First-principles data

When C14H10O4S2 [C2/c, #15] is calculated with r²SCAN+rVV10 shifted to the HSE06 gap, the refractive index at 589 nm at 25° to the c axis is 1.82, the refractive index n_b at 589 nm is 1.89 and the 589 nm refractive index along an indicatrix axis inclined at 23° to a is 2.15.
We ran r²SCAN shifted to the HSE06 gap on K2AmF7 [C2/c, #15] and found that its refractive index at 589 nm at 22° to the c axis is 1.87, its refractive index n_b at 589 nm is 1.92 and its 589 nm refractive index along an indicatrix axis inclined at 57° to a is 1.93.
When Tl3LaTb2Te6 [C2/m, #12] is calculated with r²SCAN+rVV10 shifted to the HSE06 gap, the refractive index n_b at 589 nm is 3.38, the 589 nm refractive index along an indicatrix axis inclined at 5° to a is 3.39 and the refractive index n for 589 nm light polarised almost normal to the a–b plane is 3.42.
When YOAt [P4/nmm, #129] is calculated with r²SCAN+rVV10 shifted to the HSE06 gap, the n_o(589 nm) is 2.41 and the n_c(589 nm) is 2.23.